PBEsol run on Li2TaNbO6 in #146, tungsten-on-niobium substitution, sublattice concentration 1/4 finished: lattice constant a = 5.144 Å, lattice constant c = 13.76 Å, mean distance from the doped site to its 6 nearest neighbours = 1.944 Å, change in volume per atom = -0.048 %
PBE+D3(BJ) run on Bi5SbTe9 in #8 finished: lattice constant a = 7.564 Å, lattice constant b = 13.10 Å, lattice constant c = 10.40 Å
PBE run on WN (tungsten mononitride), (10-10) surface slab, ~8 Å thick finished: lattice constant a = 2.916 Å, lattice constant b = 6.454 Å, mean distance to the nearest neighbour = 1.985 Å, height between the outermost atoms = 5.987 Å
PBEsol run on GeSi3 in #38, arsenic-on-germanium substitution, +0.75% biaxial strain in the (11-20) plane, 1/8 doping finished: lattice constant a = 12.88 Å, lattice constant b = 3.852 Å, lattice constant c = 6.756 Å, mean distance from the doped site to its 4 nearest neighbours = 2.442 Å, change in volume per atom = -0.217 %
PBE+D3(BJ) run on SbI4 in #74 finished: lattice constant a = 8.442 Å, lattice constant b = 8.522 Å, lattice constant c = 10.71 Å
PBEsol run on CdZnGa4O8 in #216, nickel-on-gallium substitution, sublattice concentration 1/8 finished: lattice constant a = 8.480 Å, mean distance from the doped site to its 6 nearest neighbours = 1.974 Å, change in volume per atom = -0.802 %
PBEsol run on Li2FeNiO4 in #119 finished: lattice constant a = 4.006 Å, lattice constant c = 8.122 Å
PBE run on W9GaSi17 in #5 finished: lattice constant a = 13.93 Å, lattice constant b = 8.035 Å, lattice constant c = 8.069 Å
r2SCAN run on SnGeSi10 in #8 finished: lattice constant a = 14.57 Å, lattice constant b = 3.906 Å, lattice constant c = 9.369 Å
PBEsol run on MgAl2S2Se2 in #109 finished: lattice constant a = 7.368 Å, lattice constant c = 10.47 Å
PBEsol run on TiGeN2O in #8, carbon-on-nitrogen substitution (4-fold site), with 8.33% carbon finished: lattice constant a = 5.446 Å, lattice constant b = 9.951 Å, lattice constant c = 5.386 Å, mean distance from the doped site to its 4 nearest neighbours = 2.051 Å, change in volume per atom = 1.789 %
PBE run on Nb3S4 in #176 finished: lattice constant a = 9.638 Å, lattice constant c = 3.391 Å; vs experiment: a = 9.581, c = 3.375 Å (hexagonal)
r2SCAN run on Zr3Ti2Si3 in P63/mcm, Hf substituting for Ti, 25% Hf finished: lattice constant a = 7.832 Å, lattice constant c = 5.378 Å, mean distance from the doped site to its 8 nearest neighbours = 2.764 Å, change in volume per atom = 1.948 %
PBEsol run on Ti4NbRu5 in P4/m, Ta substituting for Ti, 1 in 12 finished: lattice constant a = 6.866 Å, lattice constant c = 3.074 Å, mean distance from the doped site to its 8 nearest neighbours = 2.669 Å, change in volume per atom = 0.635 %
PBE run on FeSi-type RuSi in P213, As substituting for Si, 1 in 16 finished: lattice constant a = 4.749 Å, mean distance from the doped site to its 13 nearest neighbours = 2.771 Å, change in volume per atom = 0.962 %
PBE run on SnCSi6 in R3m, Al substituting for C, 1 in 4 finished: lattice constant a = 7.638 Å, lattice constant c = 9.447 Å, mean distance from the doped site to its 4 nearest neighbours = 2.539 Å, change in volume per atom = 4.307 %